DFT results

1. a single Ag adatom on Si(100)-(2×1), with one Cl on each dimer atom: r2SCAN+rVV10 (remark: may depend on the cell and k-mesh) d(ad–Si), shortest, most stable site 2.84 angstrom, adsorption height at the most stable site, measured from the clean surface's topmost atom -1.14 angstrom, Bader charge at the most stable site 0.47 e, magnitude of the adatom's Hirshfeld magnetic moment (spin only) at the lowest-energy site 0.00 μB